DFT results

When a Sn atom (bonded to 2 N, and to 2 Si of the surface) of intact adsorbed Sn(NMe2)4 on clean C54-TiSi₂(001) (adsorbed at a surface density of 0.64 × 10¹⁴ per cm²) is calculated with r2SCAN ΔSCF on r2SCAN+rVV10 geometries (remark: its lab check passed, but had no case like this; the thin slab distorts; the surface is metastable, as it has a lower form; partly dissociated, with a bond stretched by over 18%; its calibration, in a metal, may not carry over; at best metastable, as a reacted form is lower), the Sn 3d5/2 binding energy (referenced to the Fermi level, calibrated to one measured line) is 485.80 eV.